First-principles data

Mn2CuAl (Fm-3m) | r2SCAN meta-GGA | density: 6.13 g/cm³ | cohesive energy: 3.62 eV/atom | states at Fermi level: 0.43 per eV per atom
Na3CrF6 (P21/c) | GGA-PBE | density: 3.02 g/cm³ | energy above competing phases: -38 meV/atom | cohesive energy: 4.21 eV/atom
LaBe2H7 (P21) | GGA-PBEsol | density: 2.86 g/cm³
HfS3 (P21/m) | r²SCAN+D4 | density: 5.52 g/cm³ | energy above competing phases: -32 meV/atom; vs experiment: density = 5.7 g/cm³
CoO (P42/mnm) | r²SCAN+U | density: 4.97 g/cm³; vs experiment: CoO (Fm-3m): density = 6.47 g/cm³ (slightly cobalt-deficient Co1-xO)
Th(PO4)F (P21/m) | r2SCAN meta-GGA | density: 5.51 g/cm³ | energy above competing phases: 21 meV/atom | cohesive energy: 6.48 eV/atom
BaSnS2 (P21/c) | r²SCAN+rVV10 | density: 4.72 g/cm³ | cohesive energy: 4.41 eV/atom; vs experiment: density = 4.65 g/cm³ (monoclinic, calculated from X-ray cell)
LiAlP2S6 (C2/c) | r²SCAN+rVV10 | density: 2.34 g/cm³ | energy above competing phases: -19 meV/atom | cohesive energy: 3.86 eV/atom
Ca2Au3Al (P63/mmc) | GGA-PBE | density: 9.11 g/cm³ | energy above competing phases: 58 meV/atom | cohesive energy: 3.40 eV/atom | states at Fermi level: 0.44 per eV per atom
PrOs2Si2 (I4/mmm) | GGA-PBE | density: 10.82 g/cm³ | energy above competing phases: -70 meV/atom | states at Fermi level: 0.53 per eV per atom
CdInS2Cl (P3m1) | rev-vdW-DF2 | density: 4.40 g/cm³ | energy above competing phases: 40 meV/atom
CaCrAs (P4/nmm) | r2SCAN meta-GGA | density: 4.42 g/cm³ | energy above competing phases: 33 meV/atom | cohesive energy: 3.65 eV/atom | states at Fermi level: 0.08 per eV per atom
Cs2HgO2 (I4/mmm) | r²SCAN+rVV10 | density: 6.04 g/cm³ | energy above competing phases: -221 meV/atom | cohesive energy: 2.80 eV/atom
Eu(PF6)Br (R3m) | r²SCAN+rVV10 | density: 4.28 g/cm³ | energy above competing phases: 39 meV/atom | cohesive energy: 4.41 eV/atom
Bi2O2S (Pnnm) | r²SCAN+D4 | density: 9.03 g/cm³ | energy above competing phases: -38 meV/atom
Lu2S3 (Pnma) | r²SCAN+rVV10 | density: 7.39 g/cm³ | energy above competing phases: 27 meV/atom | cohesive energy: 5.99 eV/atom; vs experiment: Lu2S3 (corundum, R-3c): density = 6.26 g/cm³
Sr2BN2I (P-6m2) | r²SCAN+rVV10 | density: 4.09 g/cm³ | energy above competing phases: 16 meV/atom | cohesive energy: 5.04 eV/atom; vs experiment: Sr2BN2I (monoclinic): density = 3.936 g/cm³ (calculated from X-ray cell)
NaNiGe (P213) | r2SCAN meta-GGA | density: 4.23 g/cm³ | energy above competing phases: 209 meV/atom | cohesive energy: 3.24 eV/atom | states at Fermi level: 0.49 per eV per atom
K4CaSb2 (P-4m2) | GGA-PBE | density: 2.75 g/cm³ | energy above competing phases: 178 meV/atom | cohesive energy: 1.95 eV/atom
Zr3As (I-4) | r2SCAN meta-GGA | density: 6.94 g/cm³ | energy above competing phases: 16 meV/atom | cohesive energy: 5.80 eV/atom | states at Fermi level: 0.52 per eV per atom
Na2CaFe2O5 (P-1) | r²SCAN+U | density: 4.12 g/cm³ | energy above competing phases: 57 meV/atom
CsKHg2F6 (Fm-3m) | r2SCAN meta-GGA | density: 6.04 g/cm³ | energy above competing phases: 28 meV/atom | cohesive energy: 2.93 eV/atom
LuPS (P4/nmm) | r2SCAN meta-GGA | density: 7.22 g/cm³ | energy above competing phases: 32 meV/atom | cohesive energy: 5.22 eV/atom | states at Fermi level: 0.08 per eV per atom
Au2In3Sb (Pn-3m) | r2SCAN meta-GGA | density: 9.72 g/cm³ | energy above competing phases: 57 meV/atom | cohesive energy: 2.96 eV/atom | states at Fermi level: 0.37 per eV per atom